β-Si3N4(0001) surface with 6.0 NH2 and 6.0 NH groups per nm², surface N atom (bonded to H and Si, and to Hf of the adsorbate; level with the adsorbate-free surface's top heavy atom) beside the adsorbed product of the step N-H* + N-HfCl3* → (N)2HfCl2* + HCl (earlier: HfCl4 binds at N-H and loses Cl as HCl), adsorption density 0.67 nm⁻² by r2SCAN on r2SCAN+rVV10 geometries (remark: the product may have lower forms) → Bader charge of N (ground state) -1.72 e, Bader charge of N (with the core hole, counting its charge) -1.43 e
α-quartz SiO2 (P3221, no. 154), pair made of nitrogen at the oxygen position and copper at an interstitial site, charge 0, atom: N with 2 Si at 1.66 Å and 1 Cu at 1.84 Å, part of the defect by r²SCAN → Bader charge of N (ground state) -2.12 e
AlN(10-10), with one F on each top Al and one H on each top N, surface N atom (bonded to 4 Al; 2.5 Å below the surface's top heavy atom; one of 6 alike) by r2SCAN on r2SCAN+rVV10 geometries → Bader charge of N (ground state) -2.40 e, Bader charge of N (with the core hole, counting its charge) -1.76 e
wurtzite GaN (P63mc), interstitial Pt, charge +2 by r²SCAN → Bader charge of N (mean over 2 atoms 3.1 Å from the defect's centre) -1.59 e, Bader charge of N (mean over 2 atoms 3.3 Å from the defect's centre) -1.58 e, Bader charge of N (one atom 3.4 Å from the defect's centre) -1.60 e, Bader charge of Ga (one atom 3.5 Å from the defect's centre) 1.63 e, Bader charge of N (one atom 3.6 Å from the defect's centre) -1.58 e, Bader charge of Ga (one atom 4.1 Å from the defect's centre) 1.61 e